DFT results

With r2SCAN, we obtain for an arsenic substitutional on oxygen (site 1 of 4) in modified spinel Zn₂SiO₄ (site fraction 1/16) a substitution energy of 7.68 eV.

With PBEsol, we obtain for BaCrS3 in P63/mmc (remark: without LO-TO splitting) a top optical phonon of 363 cm-1.